GaAl7N8 (Cm), Sr on Ga's site, an ordered alloy by DD-RSH-CAM (remark: a lower state may be missing; this method missed its lab check on levels) → emission FWHM at room temperature for electron capture in charge state 0 0.63 eV
ordered Sc<sub>0.125</sub>Al<sub>0.875</sub>N (#8), Ce<sub>Sc</sub>, ordered phase of the alloy by HSE (remark: not checked against measurements) → spectral width of the emission at room temperature (h⁺ capture, initial q = 0) 0.63 eV
Al8SbAs7 (F-43m), Zr on Al's site, an ordered alloy, on the 16e site with 4 As neighbours at a mean 2.48 Å by DD-RSH-CAM (remark: this method missed its lab check on levels) → spectral width of the emission at room temperature (h⁺ capture, initial q = 0) 0.20 eV
zinc-blende ZnS (#216), Mn<sub>i</sub> by DD-RSH-CAM (remark: a lower state may be missing; this method missed its lab check on levels) → spectral width of the emission at room temperature (h⁺ capture, initial q = +1) 0.59 eV
GaAl3P4 (P-43m), Bi on Al's site, an ordered alloy by DD-RSH-CAM → spectral width of the emission at room temperature (h⁺ capture, initial q = 0) 0.24 eV
ZnTe (F-43m), Bi on Zn's site by HSE → spectral width of the emission at room temperature (h⁺ capture, initial q = 0) 0.38 eV
rhombohedral LaAlO3 (R-3c), Pd on Al's site by DD-RSH-CAM (remark: a charge may not be stable) → spectral width of the emission at room temperature (h⁺ capture, initial q = -1) 0.80 eV
zinc-blende ZnSe, Re<sub>Zn</sub> by HSE → emission FWHM at room temperature for electron capture in charge state +2 0.27 eV
Ge4SeS3 (P-1), Ir on Ge's site, an ordered alloy, on the 2i site with 2 S + 1 Se neighbours at a mean 2.48 Å by DD-RSH-CAM (remark: a charge may not be stable) → spectral width of the emission at room temperature (h⁺ capture, initial q = -1) 0.31 eV
ordered Ga<sub>0.875</sub>Al<sub>0.125</sub>As (#216), W<sub>Ga</sub>, atomically ordered alloy, substitution at the 4a Wyckoff site, 4 neighbouring As atoms, average site–As distance 2.46 Å by HSE → spectral width of the emission at room temperature (h⁺ capture, initial q = 0) 0.22 eV
ordered In<sub>0.25</sub>Al<sub>0.75</sub>P (#215), La<sub>In</sub>, ordered phase of the alloy by DD-RSH-CAM → emission FWHM at room temperature for electron capture in charge state +1 0.31 eV
Mg3CdTe4 (P-43m), As on Cd's site, an ordered alloy by DD-RSH-CAM → spectral width of the emission at room temperature (h⁺ capture, initial q = 0) 0.53 eV
rhombohedral BaTiO<sub>3</sub> (#160), P<sub>i</sub> by DD-RSH-CAM (remark: a lower state may be missing; this method missed its lab check on levels) → spectral width of the emission at room temperature (h⁺ capture, initial q = +2) 0.80 eV